IrNb5 (No. 65) was studied in r²SCAN+SOC, where its near-Fermi-level density of states (DOS, window half-width ≈ 0.2 eV) equals 0.704 states/eV per atom. CsCl-type LiPd was studied in TM, where its near-Fermi-level density of states (DOS, window half-width ≈ 0.2 eV) equals 0.363 states/eV per atom and its average Fermi velocity equals 7.113 10⁵ m/s. Bi2O2Te (I4/mmm) was studied in LDA, where its near-Fermi-level density of states (DOS, window half-width ≈ 0.2 eV) equals 0.057 states/eV per atom. InRu2Hf (No. 225) was studied in GW (G₀W₀@PBEsol), where its near-Fermi-level density of states (DOS, window half-width ≈ 0.2 eV) equals 1.083 states/eV per atom and its average Fermi velocity equals 2.625 10⁵ m/s. Mg4IrCu (I422) (at 5 GPa) was studied in HISS, where its near-Fermi-level density of states (DOS, window half-width ≈ 0.2 eV) equals 0.121 states/eV per atom. Ni6VTa (No. 65) (under uniaxial strain of +1% in the [100] direction) was studied in r2SCAN, where its near-Fermi-level density of states (DOS, window half-width ≈ 0.2 eV) equals 0.524 states/eV per atom, its E(ε) − E(0) equals 1.045 meV per atom and its applied uniaxial stress (σ > 0 for tension) equals 3.051 GPa. Pt2PdTe3Se3 (No. 146) was studied in revTPSS, where its near-Fermi-level density of states (DOS, window half-width ≈ 0.2 eV) equals 0.391 states/eV per atom. Hf2ZrSe4Te2 (P3m1) was studied in rVV10+SOC, where its near-Fermi-level density of states (DOS, window half-width ≈ 0.2 eV) equals 0.234 states/eV per atom. Within HSE06, GaNi4Nb (No. 12) (under biaxial strain of -2% in the (010) plane) (remark: doubtful: it relaxed to a cell whose proportions differ from the given one's by over 8%) is found to have a near-Fermi-level density of states (DOS, window half-width ≈ 0.2 eV) of 0.478 states/eV per atom, an E(ε) − E(0) of 3.417 meV per atom and a direction-averaged in-plane stress σip (positive for tension) of -1.972 GPa. Within optPBE-vdW, Y2C (No. 194) is found to have a near-Fermi-level density of states (DOS, window half-width ≈ 0.2 eV) of 0.961 states/eV per atom and a relative energy vs. the R-3m polymorph of 40.21 meV per atom. Within PBEsol, MnZnSi (P4/nmm) (remark: not the ground state) is found to have a near-Fermi-level density of states (DOS, window half-width ≈ 0.2 eV) of 0.470 states/eV per atom, a spin polarization near EF of -1.06 %, a Hill-averaged shear modulus GH of 52.74 GPa, an E_Hill of 140.6 GPa, a stiffness matrix element C11 of 206.5 GPa and a stiffness matrix element C12 of 116.8 GPa. Mg2NiZn3 (R-3m) was studied in revTPSS, where its near-Fermi-level density of states (DOS, window half-width ≈ 0.2 eV) equals 0.313 states/eV per atom.